Computed values

clean surface of InGaZnO₄ in the amorphous phase, surface O atom (bonded to 3 Zn, and to Si of the adsorbate; 1.6 Å below the adsorbate-free surface's top heavy atom) beside intact adsorbed SiHCl3, coverage 0.86 × 10¹⁴ cm⁻²
functional: r2SCAN ΔSCF on r2SCAN+rVV10 geometries
remark: its lab check passed, but had no case like this; one small patch, and a learned potential made the glass; partly dissociated, with a bond stretched by over 18%; at best metastable, as a reacted form is lower
O 1s core-electron binding energy (CEBE) from the adsorbate-free substrate's vacuum level on a scale anchored to one measured line: 537.64 eV
O 1s CLS relative to the substrate component: 1.61 eV
O 1s CLS in the initial-state approximation, relative to the substrate peak: 1.21 eV
final-state component of the O 1s CLS (referenced to the substrate line): 0.40 eV

a Si dangling bond (backed by two O and one Si) near the interface of SiO2 on Si(110), 1.4 Å into the amorphous SiO2 from interface 1, total charge +1, reaction: Si-H → bare Si + H in a nearby bond
functional: HISS
remark: one path at one site in one model; the same calculation in HSE06 missed its lab check
back-reaction barrier, Eb,rev: 0.65 eV

rutile polymorph of TiO₂, (110)-oriented film under -1% biaxial strain, space group Imma
functional: r2SCAN+rVV10
remark: not checked against measurements
strain energy relative to the unstrained cell: 12.4 meV per formula unit
average in-plane stress (tensile positive): -6.6 GPa

amorphous In-Ga-Zn oxide (In:Ga:Zn = 3:2:1), O atom (bonded to 3 Ga; 2.39 Å from the defect) at an O vacancy holding one H (charge -1; as H on metal; the missing O was bonded to 2 In and 2 Ga; nearest metals In at 2.0 Å, In at 2.3 Å, Ga at 2.3 Å, Ga at 2.3 Å and In at 2.9 Å)
functional: r²SCAN
remark: not checked against measurements; a learned potential made the glass; it may ionize in a larger cell; metals trap two of the electrons, and in HSE06 such forms are almost never as stable as charge +1; without the cell's charged background, about 0.2 eV higher per unit of positive charge; with the core hole its sign may differ
initial-state oxygen 1s core-electron binding energy minus its mean value in the film without defects: 0.53 eV
change in the atom's initial-state O 1s binding energy on introducing the defect: 0.31 eV

monoclinic (P21/c) HfO2 with Zr on 50% of the cation sites, with the dopants filling adjacent cation planes in turn, normal to the polar phase's c axis, stress-free, Hf16Zr16O64 cell
functional: r2SCAN+rVV10
remark: not checked against measurements
energy referenced to the polar Pca21 structure: -39.1 meV per formula unit

boron migration along a Σ5 [001](310) symmetric tilt grain boundary of bcc-W
functional: r²SCAN
remark: this method missed its lab check
diffusion barrier of interstitial B along [001]: 2.91 eV
diffusion barrier of interstitial B along [13̄0]: 2.91 eV

SiH₃ on β-Si₃N₄(0001) with surface coverages of 6.0 NH₂/nm² and 6.0 NH/nm², undissociated, 0.67 molecules/nm²
functional: ωB97M-V//r2SCAN+rVV10
remark: not checked against measurements
E_ads (negative for stable adsorption): -0.26 eV

polar Pca2₁ orthorhombic ZrO₂, stress-free, lowest unconstrained path found for polarization reversal in 32 formula units
functional: r2SCAN+rVV10
remark: not checked against measurements; its saddle is one of uniform reversal
ferroelectric switching barrier: 42.2 meV per formula unit